[PBEsol (partly with r2SCAN force constants) + T-matrix and Boltzmann transport] 3C-silicon carbide (space group F4̄3m, no. 216), substitutional Y on the Si site (Y_Si), defect conc. 1E20/cm3, q = +1, 2 unpaired e⁻, excl. free-carrier scattering (remark: the same calculation in r2SCAN missed its lab check on dopants that give free carriers; the defect's scattering is probably a little low; leaves out scattering by the defect's spin or reorientation; may not be converged in the phonon mesh; from a small supercell, whose images affect the defect strongly): relative reduction in κph (300 K) = 68 %, defect-induced thermal resistivity at 300 K = 4.4 m K/kW
[HSE] hydrogen interstitial (H_i) in a-In-Al-Zn-O with In:Al:Zn = 3:1:2, EF − E_CBM = 0, Δμ = 0 with respect to ½H₂ (remark: a learned potential made the glass; not checked against measurements): standard deviation of the formation energy over sites, charge state +1 = 0.26 eV, standard deviation of E_form across sites for q = -1 (only the hydride included at q = -1) = 0.25 eV
[optB88-vdW//rev-vdW-DF2] CH₃CH(CH₃)OH(ads) → CH₃CH(CH₂)OH(ads) + H(ads) on Mo(110) at a PF₃ precoverage of 3.6 nm⁻², 1.12 nm² surface supercell (remark: the same calculation in rev-vdW-DF2 missed its lab check on clean surfaces' barriers; any barrier to entering the layer is left out): transition-state energy relative to the gas-phase reactant = -0.83 eV
[r²SCAN] amorphous In-Ga-Zn oxide (In:Ga:Zn = 3:2:1), O atom (bonded to 1 In, 2 Ga and 1 Zn; 3.29 Å from the defect) at an O vacancy holding one H (charge +1; as H on metal; the missing O was bonded to 2 In, 1 Ga and 1 Zn; nearest metals In at 2.0 Å, In at 2.1 Å, Ga at 2.7 Å, Zn at 2.9 Å and Zn at 3.0 Å) (remark: not checked against measurements; a learned potential made the glass; without the cell's charged background, about 0.2 eV higher per unit of positive charge; with the core hole its sign may differ): initial-state ΔBE(O 1s) vs. the O mean in the defect-free film = -0.08 eV, change in the atom's initial-state O 1s binding energy on introducing the defect = -0.25 eV
[r2SCAN on HSE06 geometries] baddeleyite (zirconia), substitutional Nb on the Zr site complexed with substitutional N on the O site (Nb_Zr–N_O), charge -1, spin 1/2, on the O site with 4 Zr at a mean 2.21 Å, about C1 symmetry, nucleus: Zr with 7 O at 2.05 to 2.28 Å, 3.43 Å from the atom with the most spin (remark: hardly checked against measurements for such a metal; the isotropic part lacks core polarization; in a test radical the isotropic part was over 25% off the all-electron value): anisotropic component (A∥ − A_iso)/2 of the ⁹¹Zr hyperfine tensor = 0.55 MHz
[ωB97M(2) with measured sublimation enthalpies] overall reaction W(C₆H₆)₂(g) + 3N₂H₄(g) = W(s) + C₆H₆(g) + 6HCN(g) + 6H₂(g) (remark: the same calculation in ωB97M-V missed its lab check): ΔrH(298 K) = 2.90 eV
[RPBE] O vacancy near the interface of SiO₂ on Si₀.₇₅Ge₀.₂₅(001) strained to Si, 2.0 Å into the amorphous SiO2 from interface 1, total charge 0, reaction: Si-Si + NH3 → Si-NH2 + H-Si (remark: one path at one site in one model; an end point may not be fully relaxed; may include a change elsewhere in the stack; more than one step, with one saddle converged; not checked against measurements): activation energy of the forward reaction = 0.96 eV
[harmonic transition-state theory on RPBE//rev-vdW-DF2] reaction HfCp2(NH)Cl* → HfCp2(NH)* + Cl* on Hf/N-terminated HfN(100) (remark: an adsorbate's ring lies on the surface, and has nearly left its metal): log₁₀(k_−1/s⁻¹), reverse step, per site with θ = 1 for each reacting adsorbate, T = 300 °C = 6.5
[r2SCAN ΔSCF on r2SCAN+rVV10 geometries] bare monoclinic-phase HfO₂ (001) substrate, surface Hf atom (bonded to 6 O, and to C of the adsorbate; 0.8 Å below the adsorbate-free surface's top heavy atom) beside reacted AlEt3 (split into C4H10Al (on Hf and O) and C2H5 (on Hf)), at a coverage of 0.95/nm² (remark: its lab check passed, but had no case like this; the surface is metastable, as it has a lower form; its calibration, in a metal, may not carry over; other products may be lower; less sure for a transition metal in a compound): Hf 4f7/2 core ionization energy (relative to the vacuum level of the surface with no adsorbate, calibrated using one experimental peak) = 22.13 eV
[TASK on r2SCAN+rVV10 geometries] 2H-MoS2 (P63/mmc) with Sb on 1% of the S sites (3.7×10²⁰ cm⁻³), bulk layered crystal, periodic array of neutral dopants, at the undoped r2SCAN+rVV10 lattice, no spin-orbit coupling (remark: the same calculation in HSE06 missed its lab check; the band edge that is followed isn't the host's outermost in this method): calculated change in Eg on adding as many holes to the undoped host in jellium = 0.003 eV
[HSE] a-Ga-Zn-O (Ga:Zn = 1:5) containing an H_i defect, N = 150 atoms, sample 2, EF − E_CBM = 0, with respect to ½H₂ (remark: a learned potential made the glass; not checked against measurements): formation energy at the most stable site in charge state +1 = -1.23 eV
[detailed balance with unit sticking on r2SCAN+rVV10//rev-vdW-DF2] H₂O adsorbate on the Si/Ti-terminated Ti₅Si₃(0001) facet (remark: the same calculation in rev-vdW-DF2 missed its lab check on binding energies; run without spin, with rev-vdW-DF2's change with spin added; the program warned about an electronic state): log10(kd/s⁻¹) for desorption at 200 °C = 5.0, log10(kd/s⁻¹) for desorption at 300 °C = 6.7, log10(kd/s⁻¹) for desorption at 400 °C = 7.8
[r2SCAN with a full core hole] amorphous mixed oxide of indium, gallium and zinc in the atomic proportions 3:1:2, O atom (neighbours Zn at 1.91 Å (which has 4 O), Zn at 1.92 Å (4 O), In at 2.07 Å (5 O)), quenched structure 5, no defects, broadening of 1 eV, energy axis shifted so the ZnO peak matches experiment (remark: such values missed their lab check; a learned potential made the glass): O K-edge XANES onset energy at σ = 0.25 Mb = 531.54 eV, normalized first moment of the O K-edge XAS spectrum over 528–548 eV = 538.40 eV, photon energy hν of the single maximum in the O K-edge photoabsorption cross-section = 536.5 eV
[harmonic transition-state theory on RPBE//rev-vdW-DF2] dissociation of SiI₂* into SiI* and I* on the Si-terminated TaSi₂(101̄2) surface precovered with 15.7 Si atoms/nm², 1.53 nm² surface supercell (remark: the barrier may be too high, as the path starts above the reactants' lowest state; counts from the reactant's rearranged layer; the top may be too high, as its layer is in a higher form than the reactant's; the layer is metastable): base-10 logarithm of the reactive sticking coefficient at 300 °C = 0.0
[r2SCAN ΔSCF on r2SCAN+rVV10 geometries] pristine Si₀.₅Ge₀.₅(100) with buckled dimers in a p(2×2) arrangement, Ta atom (bonded to 5 Cl, and to Ge of the surface) of intact adsorbed TaCl5, at a coverage of 0.82/nm² (remark: not checked against measurements; one random arrangement of the alloy; partly dissociated, with a bond stretched by over 18%; less sure for a transition metal in a compound): Ta 4f7/2 initial-state shift vs. Ta bound to 5 Cl in TaCl₅(g) = -0.40 eV
[PBEsol ΔSCF on r2SCAN+rVV10 geometries] hydroxylated anatase TiO₂ (001) facet with 4.7 singly coordinated OH groups per nm², C atom (in C7H20NSi, which has no bond to the surface; bonded to 2 H, N and C; one of 2 alike) of reacted SiMe3(NEt2) (turned into C7H20NSi (with H from the slab, with no bond to the surface)), at a coverage of 0.78/nm² (remark: its lab check passed, but had no case like this; the real surface's full reconstruction is left out; other products may be lower): C 1s core ionization energy (relative to the vacuum level of the surface with no adsorbate, calibrated using one experimental peak) = 292.15 eV
[RPBE + transition-state theory with a kT/h prefactor] an O dangling bond (backed by one Hf) near the interface of amorphous HfO2 on monolayer MoS2, 1.4 Å into the amorphous HfO2 from interface 1, total charge 0, reaction: O-H + H′2 → O-H′ + HH′ (remark: one path at one site in one model; more than one step, with one saddle converged; not checked against measurements): lg(kf/s⁻¹), ZPE-corrected, at 125 °C = -0.6, lg(kf/s⁻¹), ZPE-corrected, at 400 °C = 5.1, base-10 logarithm of the reverse rate constant (s⁻¹) including zero-point energy at 125 °C = -0.5, base-10 logarithm of the reverse rate constant (s⁻¹) including zero-point energy at 400 °C = 5.2
[PBEsol on r2SCAN+rVV10 geometries] W/o-Hf₀.₅Zr₀.₅O₂/W stack in short circuit ((001)-oriented Pca2_1 film, (110)-oriented metal), film: ordered alloy of 8 cation planes, electrodes: bcc W strained to the film, interfaces: abrupt, single domain, P reference: cubic fluorite, added O at top interface: 1/2 per outermost cation, P direction: toward top interface (remark: not checked against measurements): out-of-plane internal field E_int in the film (positive if parallel to the polarization) = -0.2 MV/cm
[HSE] corundum (alumina), Ta interstitial defect (Taᵢ), net spin moment: 2 μB for charge -1, 1 μB for charge -2, metastable defect configuration for charge -2 (remark: one charge is never the lowest (negative U); the spin is unsure; such values missed their lab check): E(q = -1, Req of q = -2) − E(q = -1, Req of q = -1) = 1.13 eV, Huang–Rhys factor on the q = -1 potential energy surface, starting from the q = -2 structure = 19, ħΩ (charge -1, -1/-2 configuration coordinate) = 47 meV, E(q = -2, Req of q = -1) − E(q = -2, Req of q = -2) = 1.11 eV, Huang–Rhys factor on the q = -2 potential energy surface, starting from the q = -1 structure = 19, ħΩ (charge -2, -1/-2 configuration coordinate) = 47 meV
[r2SCAN+rVV10] InN(0001):H, reaction GaH(g) → GaH* (adsorption of a growth species), 0.75 ML H coverage, 1.30 nm² surface cell (remark: not checked against measurements): energy of the adsorbed system relative to the separated surface and adsorbate = -2.64 eV
[DFT-LDA] rock-salt MgO with 2 Sc for Mg and 2 N for O in 16 formula units, lowest arrangement found, stress-free, space group Fmmm (remark: not checked against measurements): calculated energy band gap = 4.01 eV
[r2SCAN+rVV10] α-cristobalite SiO₂(101) slab terminated by 4.9 single Si–OH groups per nm² of surface, etch step (*O)3SiF + HF(g) + H2O(g) → (*O)2SiF2 + *OH + H2O(g) (HF breaking the Si-O back bond, with H2O as the proton's relay; biaxially strained by -4%), 1.50 nm² supercell: change in outward dipole moment per cell after the reaction step and removal of any gaseous product, relative to the surface before the step = -0.12 e Å
[r2SCAN with semicore states] amorphous Ga-Zn oxide (Ga:Zn = 5:1), O atom (bonded to 3 Ga at 1.83 to 1.95 Å), defect-free, quenched sample 6 (remark: such values missed their lab check; a learned potential made the glass): ¹⁷O quadrupole coupling constant (C_Q) = 5.42 MHz
[LAK on r2SCAN geometries] amorphous Ga-Zn-O with Ga:Zn = 1:1, Ga atom (bonded to 4 O; 2.86 Å from the defect) at interstitial H (charge -1; as H on metal; nearest metals Zn at 1.6 Å, Zn at 1.8 Å, Ga at 2.9 Å, Zn at 3.2 Å and Zn at 3.3 Å) (remark: such values missed their lab check; a learned potential made the glass; usually not the lowest form at this charge; the sign means little, as η is near 1): C_Q(⁷¹Ga) = -10.5 MHz